{"formula": "wurtzite AlN", "sg": "P63mc", "case": "Si on Al's site next to a vacancy of N, net spin 0 μB at charge -2 and 1 μB at charge -3", "xc": "DD-r2SCAN", "remark": "one charge is never the lowest (negative U); such values missed their lab check", "vertical photoionization energy (electron release from charge -3) [eV]": 2.24, "vertical emission energy if radiative (hole capture at charge -3) [eV]": 4.40}
{"formula": "P-4m2 InAlP2 with 3.4×10²⁰ Cd atoms/cm³ occupying 3.12% of the Al positions", "case": "ordered alloy, periodic array of neutral dopants, at the undoped r2SCAN lattice, no spin-orbit coupling", "xc": "LAK on r2SCAN geometries", "remark": "not checked against measurements", "band velocity relative to the undoped band's (corrected for the array's band folding, at the Fermi surface)": 0.94, "spectral weight kept by the unfolded band (at the Fermi surface) [%]": 72, "share of the band on Cd (at the Fermi surface) [%]": 3.5, "share of the band on the replaced atom before doping (at the Fermi surface) [%]": 0.2}
{"formula": "the reaction SiH4* → SiH3* + H* on Si-terminated tetragonal MoSi2(112) precovered with 2.4 (CH3)3CN per nm²", "case": "1.65 nm² cell", "xc": "RPBE//rev-vdW-DF2", "remark": "the clean surface's cell may differ in width", "energy of the transition state less that on the clean surface, both relative to the gas [eV]": 0.92}
{"formula": "amorphous In-Zn oxide (In:Zn = 2:1)", "case": "O atom (bonded to 3 In and 1 Zn; 3.17 Å from the defect) at an O vacancy holding one H (charge +1; as H on metal; the missing O was bonded to 3 In; nearest metals In at 2.0 Å, In at 2.3 Å, In at 2.4 Å, In at 3.1 Å and In at 3.2 Å)", "xc": "LAK on r2SCAN geometries", "remark": "such values missed their lab check; a learned potential made the glass; the structure isn't a minimum in HSE06", "quadrupole coupling C_Q of ¹⁷O [MHz]": -2.06}
{"formula": "beta-Si3N4", "case": "B_{Si}–Al_{Si}, charge -1, spin 1/2, about Cs symmetry, nucleus: N with 3 Si at 1.73 to 1.75 Å, 2.84 Å from the atom with the most spin, mean of 2 alike", "xc": "r2SCAN on HSE06 geometries", "quadrupole coupling eQVzz/h of ¹⁴N [MHz]": -1.64, "net spin on the atom (in its Voronoi cell) [electrons]": 0.071}
{"formula": "amorphous multicomponent oxide with In, Ga and Zn cations in a mole ratio of 5:1:3", "case": "In atom (bonded to 5 O; 3.53 Å from the defect) at an O vacancy (charge +2; the missing O was bonded to 3 In and 1 Zn; nearest metals Zn at 2.2 Å, In at 2.4 Å, In at 2.5 Å, In at 2.6 Å and In at 3.0 Å)", "xc": "r2SCAN", "remark": "such values missed their lab check, which had only other elements; a learned potential made the glass", "quadrupole coupling C_Q of ¹¹⁵In [MHz]": 156, "field-gradient asymmetry η": 0.04}
{"formula": "the reaction Ni(CH2CHCH2)2* → Ni(CH2CHCH2)(CH2CHCH)* + H* on Si-terminated NiSi2(111) precovered with 7.8 H per nm²", "case": "1.15 nm² cell", "xc": "optB88-vdW//rev-vdW-DF2", "remark": "the same calculation in rev-vdW-DF2 missed its lab check on clean surfaces' barriers; the layer rearranges into a higher form than its reference, and a lower one may exist; the barrier may be too high, as the path starts above the reactants' lowest state", "activation barrier from the adsorbed reactant [eV]": 1.91}
{"formula": "tetragonal Ru2Al3", "sg": "I4/mmm, No. 139", "case": "B bound to the Al vacancy, the lowest of the inequivalent Al sites", "xc": "PBEsol on rescaled r2SCAN geometries", "remark": "not checked against measurements", "log10 of the vacancies per host atom needed to trap half of the B (100 °C)": -40.4, "log10 of the vacancies per host atom needed to trap half of the B (400 °C)": -22.7, "log10 of the vacancies per host atom needed to trap half of the B (800 °C)": -14.5}
{"formula": "gaseous SiH2Cl2", "case": "name: dichlorosilane (DCS)", "xc": "binary-encounter-Bethe (BEB) theory on G0W0 levels//ωB97X-D3(BJ)", "remark": "not checked against measurements", "electron-impact ionization rate coefficient (Maxwellian electrons, kT = 2 eV) [m³/s]": 1.5e-16, "electron-impact ionization rate coefficient (Maxwellian electrons, kT = 3 eV) [m³/s]": 1.6e-15, "electron-impact ionization rate coefficient (Maxwellian electrons, kT = 5 eV) [m³/s]": 1.3e-14, "electron-impact ionization rate coefficient (Maxwellian electrons, kT = 10 eV) [m³/s]": 7.2e-14}
{"formula": "interstitial Cl in amorphous Ga-Zn-O with an Ga/Zn atomic ratio of 1/1", "case": "charge -1, as a chloride ion, with Cl bonded to Zn at 2.34 Å, Zn at 2.34 Å", "xc": "r2SCAN", "remark": "a learned potential made the glass", "highest harmonic wavenumber of the defect's atoms, with the host held [cm-1]": 293, "Bader charge of that Cl [e]": -0.67}
{"formula": "tetragonal Ta2Si", "sg": "I4/mcm, No. 140", "case": "freestanding (110) thin film (t = 0.73 nm), 7 atomic layers, both faces Ta-terminated and cut 0.75 Å above the next Si layer", "xc": "PBEsol + non-self-consistent spin-orbit coupling on rescaled r2SCAN geometries", "density of states at the Fermi level [states/(eV atom)]": 0.559}
{"formula": "non-crystalline InGaZnO4 with an adsorbate-free surface", "case": "reaction SiH(NMe2)3 → SiH(NMe2)2* + NMe2* (dissociative adsorption), 1.16 nm² cell", "xc": "r2SCAN+rVV10", "remark": "one patch of a glass that a learned potential made", "length of the new Si-O bond in the product [Å]": 1.68, "length of the new N-In bond in the product [Å]": 2.10}